Compound	Symmetry	Case	Functional	d_min(Br–Al), q = +2 [angstrom]	Br off-site displacement, q = +2 [angstrom]	d_min(Br–Al), q = +1 [angstrom]	Br off-site displacement, q = +1 [angstrom]	d_min(Br–Al), q = 0 [angstrom]	Br off-site displacement, q = 0 [angstrom]
YAl3N4	Cm	Br on N's site, an ordered alloy, on the 2a site with 4 Al neighbours at a mean 2.02 Å	DD-RSH-CAM	2.51	0.09	2.62	0.08	2.63	0.09